Computed values

formula; symmetry; functional; remark; energy of formation [eV/atom]
ordered Sn₀.₂₅Ge₀.₂₅Si₀.₅Se₂; Imm2; PBE; -; 0.0
Ta₂CuAl; Pmmm; PET-OMat-S (machine-learned potential); -; -0.1
SnSi₁₁; P3m1; SevenNet-l3i5 (machine-learned potential); -; 0.1
ordered Cd₀.₅Zn₀.₅O; R3̄m; SevenNet-0 (machine-learned potential); -; -1.2
TiPt₂SeTe₅; P3m1; LDA; doubtful: it includes the strain energy of another functional's geometry; -0.5
InAl2F9; P4/mmm; PBE; -; -3.1
GaVCGe; R3m; PBE; -; 0.3
NaAuSe; P6₃/mmc; PBEsol; -; -0.5
Cd₂InP; Cmcm; PBE; -; 0.1
Ba₂La₂CdO₆; I4/mmm; PBEsol; -; -2.5
antiperovskite Ni₃CdN; -; r2SCAN; -; -0.1
HfZrTiN₃; P3m1; PET-OMat-S (machine-learned potential); -; -1.8
ordered KBeAs₀.₅P₀.₅; P6̄m2; PBE; -; -0.4
Sr2CdTeO6; C2/m; PBEsol; -; -2.1
Mo₃Cr₃Ga₂; R32; r2SCAN; -; 0.0
InGaAlP₃; P3m1; r²SCAN+rVV10; doubtful: it includes the strain energy of another functional's geometry; -0.5
Ti4C3; R-3m; PET-MAD-S 1.6 (machine-learned potential); -; -0.7
KAuMnS2; I-4m2; PBEsol; not the ground state; -0.5
SnGeSiN₄; Pm; PET-OMAD-S+D3(BJ) (machine-learned potential); -; -0.4
HgZnS2; P3m1; r2SCAN; -; -0.6
Eu₂SrIrO₆; Fm3̄m; PBEsol; -; -2.0
ZnSnO₃; R3c; PBEsol; -; -1.5
Cs₂PdBr₄; P4/mmm; PBEsol; -; -1.3
PbSi₄CGe₄; R3m; MS2; doubtful: it includes the strain energy of another functional's geometry; 0.5